Computed values

| compound | space group | system | method | remark | avg. 1NN radial relaxation around the defect (+ outward, − inward) [angstrom] | maximum displacement of a host atom from its unrelaxed position [angstrom] |
|---|---|---|---|---|---|---|
| PtPdAgAl | P4mm | neutral Pd-on-Ag antisite, 32-atom cell | DFT-r2SCAN | - | -0.018 | 0.022 |
| ordered In₀.₅Al₀.₅N | #31 | point defect V(In)⁰ (site 2 of 2), 32-atom host supercell | DFT-r2SCAN | - | 0.140 | 0.153 |
| MnNa₂Se₄Sn | #82 | point defect V(Sn)⁰, 32-atom host supercell | DFT-r2SCAN | - | -0.068 | 1.551 |
| IrMg₃Zn₈ | #8 | point defect V(Mg)⁰ (next to 1 Ir, 3 Mg and 12 Zn), 36-atom host supercell | DFT-r2SCAN | - | -0.024 | 0.100 |
| In2AlPAs2 | P1 | neutral In vacancy (site 4 of 4), 24-atom cell | DFT-PBEsol | - | -0.208 | 0.326 |
| Cu₂LaZn₁₀ | #2 | point defect V(Cu)⁰, 26-atom host supercell | DFT-r2SCAN | - | -0.032 | 0.104 |
| Ti5Al2CN2 | R-3m | neutral N-on-C antisite, 40-atom cell | DFT-r2SCAN | - | -0.012 | 0.014 |
| In2Ga3PSb4 | Cm | neutral Ga vacancy (next to 3 P and 1 Sb), 30-atom cell | DFT-r2SCAN | - | 0.099 | 0.420 |
| AsBaCuS₄ | #82 | point defect As(Cu)⁰, 28-atom host supercell | DFT-r2SCAN | - | -0.242 | 0.908 |
| ordered Hf₀.₅Zr₁.₅VN₃ | #2 | point defect Vac(Zr)⁰ (site 2 of 2), 24-atom host supercell | DFT-r2SCAN | - | 0.069 | 0.231 |
| Sr4Fe3IrSi4 | P-4m2 | neutral Fe vacancy (site 1 of 3), 24-atom cell | DFT-r2SCAN | - | -0.076 | 0.088 |
| AcClO | #129 | point defect V(O)⁰, 24-atom host supercell | DFT-r2SCAN | - | 0.046 | 0.046 |
| Ga₂Hf₆Pd | #189 | point defect V(Ga)⁰, 27-atom host supercell | DFT-r2SCAN | - | -0.086 | 0.238 |
| K2ZnTe2 | C2/c | neutral Te-on-Zn antisite, 30-atom cell | DFT-r2SCAN | - | 0.341 | 0.781 |
| Ba₃In₇Mg₂ | #12 | point defect V(Mg)⁰, 36-atom host supercell | DFT-r2SCAN | - | -0.128 | 0.160 |
| CoNi₁₄Pd | #38 | point defect V(Ni)⁰ (site 5 of 7), 48-atom host supercell | DFT-r2SCAN | - | -0.027 | 0.088 |
| Ge₂RuZr₂ | #127 | point defect V(Ge)⁰, 30-atom host supercell | DFT-r2SCAN | - | -0.097 | 0.364 |
| ordered Ga₀.₅Al₀.₅As | #156 | point defect V(As)⁰ (site 5 of 6), 48-atom host supercell | DFT-r2SCAN | - | -0.193 | 0.421 |
| Cr₂O₉Sr₃Ti | #156 | point defect V(Sr)⁰ (site 1 of 2), 45-atom host supercell | DFT-PBEsol | - | 0.028 | 0.053 |
| PdSc₂Zr | #123 | point defect Sc(Zr)⁰, 32-atom host supercell | DFT-r2SCAN | - | 0.030 | 0.047 |
| C₃Si₈Sn₃ | #8 | point defect V(Si)⁰ (site 3 of 8), 42-atom host supercell | DFT-r2SCAN | - | -0.433 | 1.063 |
| AgFPbSe | #129 | point defect V(Se)⁰, 32-atom host supercell | DFT-r2SCAN | - | -0.239 | 0.277 |
| BiMnPd₅ | #123 | point defect Pd(Mn)⁰, 28-atom host supercell | DFT-PBEsol | - | 0.013 | 0.018 |
| ordered W₀.₇₅Mo₁.₂₅N | #25 | point defect V(N)⁰ (site 2 of 4), 24-atom host supercell | DFT-r2SCAN | - | -0.076 | 0.143 |
| AgNO₃ | #167 | point defect V(N)⁰, 30-atom host supercell | DFT-HSE06 | - | -0.510 | 1.114 |
| F₆Fr₃Lu | #87 | point defect V(F)⁰ (6-fold site), 30-atom host supercell | DFT-r2SCAN | - | 0.082 | 0.082 |
| PtSe₂Te₂Zr | #164 | point defect V(Se)⁰, 24-atom host supercell | r2SCAN+D3(BJ) | - | 0.350 | 0.426 |
| CuGePSe | #160 | point defect P(Se)⁰, 28-atom host supercell | DFT-r2SCAN | - | -0.138 | 0.172 |
| Mo₃NbS₇Se | #8 | point defect V(Mo)⁰ (next to 5 S and 1 Se), 24-atom host supercell | r2SCAN+D3(BJ) | doubtful: the cell, or its vacuum, may be too small for this result | 0.070 | 0.545 |
| Ag₂Cr₃S₈Ta | #166 | point defect V(S)⁰ (next to 1 Ag and 3 Cr), 28-atom host supercell | DFT-r2SCAN | - | -0.410 | 1.705 |
| ordered SnPtS₂.₅Se₁.₅ | #156 | point defect S(Pt)⁰ (next to 6 S), 36-atom host supercell | HSE06+D3 | - | 0.061 | 0.086 |
| Ag₉Bi₂Y | #2 | point defect V(Ag)⁰ (site 3 of 3), 36-atom host supercell | DFT-r2SCAN | - | -0.130 | 0.315 |